DFT results

At the r2SCAN+rVV10 level, an individual Fe atom on the (110) surface of Ta (remark: functionals disagree on its spin) shows a closest Ta separation at the energetically most favourable adsorption site of 2.47 angstrom, an elevation above the unadsorbed surface's outermost atom at the energetically lowest site of 1.75 angstrom, an atoms-in-molecules (AIM) charge at the lowest-energy site of -0.40 e and a Hirshfeld spin moment (absolute value) of the adsorbed atom at its global-minimum adsorption site of 2.66 Bohr magnetons.